When MoO(NH)Cl3/β-Mo2N(001) (mixed Mo/N termination) is calculated with rev-vdW-DF2 (remark: this method missed its lab check), the formation energy relative to Mo(s), HCl(g), NH3(g), H2O(g) and H2(g) is -6.22 eV.